Simulation summary

Within r²SCAN+rVV10, the reaction N-TiCl3* + NH3 + NH3 → N-TiCl2(NH2)* + NH3·HCl (co-reactant's ligand exchange; following N-H* + TiCl4 → N-TiCl3* + HCl; the grafted Ti is bonded to one N and two NH of the surface) on TiN(111), with a full layer of NH in the places of the next N (lateral cell area of 0.93 nm²) (remark: the saddle covers only a later part of the step; the saddle covers only part of the step; the saddle may be that of another motion) is found to have a Bader charge of reacting Ti (TS) of 2.02 e, a Bader charge of reacting Cl (TS) of -0.74 e and a Bader charge of reacting H (TS) of 0.43 e.
Within r²SCAN+rVV10, the reaction H2O → OH* + H* (dissociative adsorption) on anatase TiO2(101) without adsorbates (lateral cell size 1.16 nm²) (remark: charges from the smooth valence density) is found to have a Bader partial charge q of the Ti reaction center in the transition state of 2.34 e and a Bader partial charge q of the H reaction center in the transition state of 0.65 e.